LaIr2Al2B (#123)
functional: DFT-PBEsol
bulk modulus: 152 GPa

HfTi2Fe2OsAl6 (#8)
functional: DFT-PBEsol
remark: doubtful
hole mass (harmonic mean over directions): 0.753 m_e

In2BiTe (#166)
functional: DFT-HSE06
calculated band gap: 0.00 eV

Pb3Sn3S2Se4 (#164), under uniaxial strain of +0.75% in the [1-100] direction
functional: DFT-r2SCAN
energy relative to the unstrained cell: 0.305 meV/atom
uniaxial stress, positive in tension: 0.469 GPa

RhAlBr6 (#5)
functional: rVV10
remark: without LO-TO splitting
top optical phonon: 286 cm-1

LiCa2AgBr6 (#146)
functional: DFT-PBEsol
elastic constant C33: 40.63 GPa
elastic constant C44: 9.95 GPa
Poisson's ratio (Hill average): 0.362
longitudinal speed of sound in a polycrystal: 3.167 km/s
transverse speed of sound in a polycrystal: 1.474 km/s
elastic Debye temperature: 163.2 K

AlBN2 (#115), pressure: 2.5 GPa
functional: DFT-r2SCAN
lowest optical phonon at the zone centre (negative if imaginary): 446.8 cm⁻¹
mean lattice thermal conductivity at 300 K: 108.9 W/(m K)
lattice thermal conductivity across the c axis at 300 K: 117.3 W/(m K)
lattice thermal conductivity along the c axis at 300 K: 92.04 W/(m K)
mean lattice thermal conductivity at 300 K with a single isotope of each element: 111.9 W/(m K)

SnGe6C (#6)
functional: PET-MAD-S 1.6 (machine-learned potential)
volume: 21.1 Å³/atom

IrPt4 (#87)
functional: DFT-PBEsol
density of states within about 0.2 eV of the Fermi level: 1.529 states/eV per atom

Zr2TiNb6 (#69), pressure: 9 GPa
functional: DFT-PBEsol
calculated band gap: 0.00 eV

CaNiCN (#129)
functional: HISS
calculated band gap: 0.00 eV

Ta6As5P (P-62m)
functional: MACE-MPA-0 (machine-learned potential)
energy of formation: -0.55 eV/atom

Si (#12), pressure: 1 GPa
functional: DFT-HSE06
calculated band gap: 0.81 eV
measured: Si (Fd-3m) at ambient pressure: band gap 1.11 eV (300 K)

PtNiCu2 (#139)
functional: DFT-HSE06
remark: doubtful: it includes the strain energy of another functional's geometry
energy of formation: -0.04 eV/atom

BeZn3S4 (#115)
functional: TASK
calculated band gap: 4.37 eV

ZrTiCu (#123)
functional: DFT-PBEsol
bulk modulus: 126 GPa